First-principles data

compound & space group & system & theory & remark & result \\
\hline
Cs$_2$Sn$_2$Br$_2$Cl$_3$I & Amm2 & - & HSE06 hybrid DFT & - & calculated band gap 1.71 eV \\
Mg3BN3 & P4/mmm & - & DFT (PBEsol) & - & formation enthalpy -0.87 eV/atom \\
AuInSn & Pmn21 & - & HISS+SOC & - & D(E) averaged from about 0.4 eV below to about 0.4 eV above E$_F$ 0.280 states/eV per atom \\
fergusonite LuNbO4 & C2/c & +2.4% uniaxial strain along [100], other dimensions held & DD-r2SCANH & - & calculated band gap 6.13 eV \\
Sn2Si3Se6 & C2 & - & WC & - & D(E) averaged from about 0.4 eV below to about 0.4 eV above E$_F$ 0.331 states/eV per atom \\
K$_2$ZnGeO$_4$ & I-4 & - & r2SCAN+D3(BJ) & - & electron effective mass m* 0.40 m_e \\
SiBr$_4$ & I-42m & under 2 GPa pressure & G0W0+BSE & - & exciton binding energy (lowest direct state) 1.359 eV; energy of the lowest optically active exciton 5.826 eV; refractive index at 589 nm including excitonic effects 1.926 \\
Zn$_5$S$_2$Se$_2$Te & Imm2 & - & DFT-LDA & - & formation enthalpy -0.70 eV/atom \\
NbRhGe & F-43m & - & HSE06 hybrid DFT & doubtful: it includes the strain energy of another functional's geometry & formation enthalpy -0.79 eV/atom \\
In3GaP4 & Amm2 & - & r2SCAN meta-GGA & - & D$_{calc}$ 4.588 g/cm3; mean nearest-neighbor separation 2.462 Å; lattice constant a 4.095 Å; cell length b 8.197 Å; lattice constant c 11.60 Å; average nearest-neighbor distance at the 4-coordinate P site 2.511 Å \\
AuCa & Cmcm & - & DFT (PBEsol) & - & V/N 27.3 A^3/atom \\
Hf2ZrTaN4 & P3m1 & - & DFT (PBEsol) & - & bulk elastic modulus 294 GPa \\
Ca$_2$CdZnTe$_4$ & I-4 & - & DD-RSH-CAM & - & calculated band gap 3.24 eV \\
CdZn$_2$HgSeTe$_3$ & Cm & - & BEEF-vdW & - & V/N 32.2 A^3/atom \\
HfIr$_2$Cu & P4/mmm & - & DFT (PBEsol) & without LO-TO splitting & highest phonon wavenumber at q = 0 (without LO–TO splitting) 209 cm⁻¹ \\
GaAl$_2$P$_2$As & P3m1 & (0001) biaxial strain, ε = +1.5% & HSE06 hybrid DFT & - & calculated E$_g$^dir 2.261 eV \\